DFT results

Q: What does r2SCAN give for Ba2 Ir1 O4 in I4/mmm (biaxially strained by +0.5% in the (110) plane)?
A: The strain component in the direction normal to (110) is -0.373 %.